Calculated properties

MgFeCl6 in R-3, spin-polarized, FM | HSE06 | magnetization M 0.2 μ_B/atom
Pb3SnZnTe5 in R3m | PBEsol | ΔE_f -0.3 eV atom⁻¹
MgPb4SSe4 in I4/m | LDA | effective mass of electrons 0.20 mₑ
Ta6O in C2/m | r²SCAN | unit-cell parameter a 9.410 Å | b-axis lattice constant 11.28 Å | length of lattice vector c 5.115 Å | theoretical density 15.97 g/cm³ | mean nearest-neighbour distance 2.279 Å | angle between the a and c axes of the conventional cell 122.4 degrees
Ag2Zn2AlGaSe6 in P1 | r2SCAN+D4 | reciprocal of the direction-averaged inverse hole effective mass 0.887 mₑ
Ca2Ag in P-62m | PET-OMAD-S (machine-learned potential) | Debye temperature from elastic constants 208.4 K
CsAg2CdF5 in Immm | LDA | effective mass of electrons 0.39 mₑ
COTe in R3m, uniaxial strain ∥ [11-20]: -1% | r2SCAN+D3(BJ) | energy difference ΔE with respect to the unstrained lattice 0.071 meV atom⁻¹ | axial stress under uniaxial loading (tensile positive) -0.082 GPa
MgZnSe2 in P3m1 | PBEsol (remark: without LO-TO splitting) | top zone-centre optical mode 292 cm⁻¹
GeSeTe, 2D form | HSE06 (remark: doubtful) | work function 5.4 eV
FeCoMnNi in P2/m | PBEsol (remark: not the ground state) | ΔE_f 0.1 eV atom⁻¹
Al3Te2Se2 in C2/m, ε_biax = +1.5% in the (100) plane, all other strains zero | r2SCAN+rVV10 | electronic density of states near the Fermi level (within about 0.2 eV) 0.222 states/eV per atom
CaLaSe2 in P4/mmm, -0.75% equibiaxial strain in (001) | r2SCAN+SOC | computed bandgap 0.0 eV
Ba2SrScO6 in Fm-3m | SevenNet-l3i5 (machine-learned potential) | cell volume per atom 18 A^3/atom
stannite Cu2ZnSnS4, uniaxial strain ∥ [110]: +0.75% | HSE03 | computed smallest direct gap 1.076 eV
ZrTiCo2 in Fm-3m, -1.6% biaxial strain in the (111) plane | r²SCAN | magnetization M 0.5 μ_B/atom